With r²SCAN, we obtain for chromium at the Σ5 (210)[001] symmetric tilt grain boundary in fcc copper (solute on the Cu site 1.7 Å away from the interface plane, boundary area of 0.86 nm² per solute atom) (remark: this method missed its lab check) a ΔE_seg (bulk Cu substitutional reference, negative = exothermic segregation) of -0.26 eV.
Calculations on Pd at the coincidence-site interface formed by Cu(111) and wurtzite-type AlN(0001) with Al termination (0.72 nm² of interface per solute atom, surface cell ratio 13:9, relative rotation 13.9°, residual AlN strain -2.2% / -2.2%) with r²SCAN (remark: not checked against measurements; an idealized interface, with no sites tried inside the AlN) yield a minimum segregation energy over all sites, relative to a substitutional site in bulk Cu (negative if bound) of -0.40 eV.